RbAu (P6₃/mmc, #194) / r2SCAN / total magnetic moment per atom 0.00 μ_B/atom